formula; symmetry; method; remark; heat of formation [eV/atom]
LaCoGa5; P4/mmm; PET-OMat-S (machine-learned potential); -; -0.43
Ba2YTaO6; C2/m; WC; -; -3.40
SnGe4Si; P3m1; DFT-LDA; doubtful: it includes the strain energy of another functional's geometry; 0.06
MgCdPb2P4; I-4; r2SCAN meta-GGA; -; -0.11
Y4Co2Pt2BC; I4/mmm; r2SCAN meta-GGA; -; -0.62
YSeF; Pnma; SG4; doubtful: it includes the strain energy of another functional's geometry; -2.82
ZnPb3S3Se; R3m; DFT (PBEsol); -; -0.49
CuAlO2; Pna21; HSE06 hybrid DFT; -; -2.04
TaNbN; P-3m1; OFR2; -; -0.96
CaPbScIn; F-43m; optB88-vdW; -; -0.37
MgScIrPt; P4mm; r2SCAN meta-GGA; -; -0.99
La2YCu3O6; C2/m; r2SCAN+D3(BJ)-ATM; doubtful: it includes the strain energy of another functional's geometry; -2.53